Computed values

According to HISS, oxygen interstitial near the heterointerface of an amorphous SiO2 film on amorphous InGaZnO4 (6.2 Å into the amorphous InGaZnO4 from interface 2, bonded to 1 In + 1 O + 1 Zn at charge +2, bonded to 2 Ga + 1 In + 1 Zn at charge -2) (remark: one site in one model; a metastable level in HSE06; the glass itself may hold the carrier; the defect moves or rebonds away from this site; the same calculation in HSE06 missed its lab check) has a (0/-1) charge transition level above the VBM of amorphous InGaZnO4 of 3.07 eV.

At the HSE06 hybrid DFT level, O vacancy with added Se near the amorphous Al2O3/amorphous InGaZnO4 interface (0.6 Å into the amorphous Al2O3 from interface 1) (remark: one site in one model; a metastable level; includes a wider rearrangement of the stack; this method missed its lab check) shows a (+3/+2) charge transition level above the VBM of amorphous InGaZnO4 of 1.15 eV, a (+2/+1) charge transition level above the VBM of amorphous InGaZnO4 of 2.60 eV and a (+1/0) charge transition level above the VBM of amorphous InGaZnO4 of 1.91 eV.